DFT results

TASK gives interstitial O near the interface of amorphous Al2O3 on amorphous InGaZn4O7 (0.6 Å into the amorphous InGaZn4O7 from interface 2, bonded to 1 In + 1 O + 1 Zn at charge 0, bonded to 1 Al + 2 In + 1 Zn at charge -2) (remark: one site in one model; not converged with the cell's size; the same calculation in HSE06 missed its lab check) a U_eff = E(q+1) + E(q−1) − 2E(q) at q = -1 of -0.23 eV.
LAK on r²SCAN geometries predicts that an O atom (bonded to 1 In, 1 Ga and 1 Zn at 1.88 to 2.09 Å) in non-crystalline In–Ga–Zn oxide with [In]:[Ga]:[Zn] = 2:1:2 (quenched sample no. 2, free of defects) (remark: such values missed their lab check; a learned potential made the glass) has a ¹⁷O quadrupole coupling C_Q (eQV_zz/h) of 4.32 MHz.
r²SCAN+rVV10 gives tetrakis(ethylmethylamido)hafnium adsorbed on a full inhibitor layer of acetic acid (bound by AcOH + NH2* → C2H3O2* + NH3; 4.3 per nm²), less one molecule per cell, on amorphous Si3N4 surface with 4.3 NH2 nm⁻² and 4.3 NH nm⁻² (1.16 nm² surface unit cell) (remark: crowded by its periodic images; one patch of a glass that a learned potential made; the slab has a lower form) a shortest distance from the molecule's Hf to an inhibitor's O of 2.36 Å, a height of the precursor's Hf relative to the undisturbed layer's topmost non-H atom of 1.8 Å and a net Bader charge on the adsorbed molecule of 0.02 e.
ωB97M-V//ωB97X-D3(BJ) gives the BCl2(OH2) + Cl channel of gas-phase BCl3(OH2) dissociation (remark: not checked against measurements) a bond dissociation energy (BDE) at 0 K of 5.08 eV.
LAK on r²SCAN geometries predicts that an In atom (bonded to 5 O; 3.51 Å from the defect) at interstitial H (charge -1; as H on metal; nearest metals Ga at 1.6 Å, Ga at 2.1 Å, Zn at 3.3 Å, In at 3.3 Å and Ga at 3.3 Å) in a-InGaZnO4 (remark: such values missed their lab check, which had only other elements; a learned potential made the glass; usually not the lowest form at this charge) has a quadrupole coupling constant C_Q of ¹¹⁵In of 271 MHz.
PBEsol on r²SCAN geometries gives the Ru(i) defect in TiTaN2 (I41/amd, no. 141) (ordered alloy) (remark: not checked against measurements) a heat of solution of Ru from bulk ruthenium of 8.41 eV.
RPBE//rev-vdW-DF2 gives CH3CH2CH2CH3 adsorbed on the Ru (10-11) facet (remark: the same calculation in rev-vdW-DF2 missed its lab check) a surface binding energy of the adsorbate, E_b (negative if bound) of 0.29 eV and a formation energy ΔE_f with respect to gaseous CH4 and H2 of 2.68 eV.
harmonic transition-state theory on rev-vdW-DF2 gives *CNH2 → *CNH + *H over Mo(321) (remark: this method missed its lab check on barriers) a log10 of the rate constant of the forward reaction in s⁻¹ at 200 °C of 5.4, a log10 of the rate constant of the forward reaction in s⁻¹ at 300 °C of 6.9, a log10 of the rate constant of the forward reaction in s⁻¹ at 400 °C of 7.9 and a base-10 logarithm of the per-site reverse rate constant in s⁻¹ at 300 °C and unit coverages of -1.0.